formula & symmetry & case & theory & result \\
\hline
stannite Cu2MnSnSe4 & I-42m & +2% biaxial strain in the (001) plane, other dimensions held & optB88-vdW & magnetic moment per atom 0.61 μB per atom \\
Zn3BeS2Se2 & Amm2 & - & LDA & me* 0.20 m_0 \\
NaF2H & P63/mmc & - & QSGW & theoretical lowest direct band-gap energy E_dir 13.76 eV \\
Zr2Sb & P4/nmm & - & HSE & theoretical band gap Eg 0.00 eV \\
SrZn2 & P6/mmm & - & SevenNet-0 (machine-learned potential) & E_f -0.24 eV atom⁻¹ \\
GeSi2 & P-3m1 & +1.5% biaxial strain in the (0001) plane & GFN1-xTB (tight binding) & strain energy 5.122 meV per atom; mean in-plane stress (negative in compression) 2.330 GPa \\
Na2Ca2SeTeF2 & P4mm & - & GGA-PBEsol & lowest zone-centre optic mode frequency (negative when imaginary) 59.92 1/cm; average ε∞ 4.800; direction-averaged n(0) 2.191; signed birefringence (nε − nω) -0.179 \\
In5Mg3Ni4 & P-43m & fixed Pt4Mg3In5 cell & GGA-PBEsol & lowest zone-centre optic mode frequency (negative when imaginary) 68.13 1/cm \\
Zn5BeS6 & P3m1 & - & r²SCAN & hole effective mass (harmonic mean over directions) 0.529 m_0 \\
CaZnOSe & P63mc & - & HSE & theoretical band gap Eg 3.15 eV \\
RhIr3YCa & R3m & - & GGA-PBEsol & K0 191 GPa \\
Cu2MgSiTe4 & I-42m & - & optB88-vdW & C33 62.03 GPa; C44 25.72 GPa; Poisson's ratio (Voigt–Reuss–Hill average) 0.336; vL (polycrystal) 3.943 km/s; aggregate shear-wave velocity VS 1.958 km/s; Debye temperature ΘD from the average sound velocity 213.7 K \\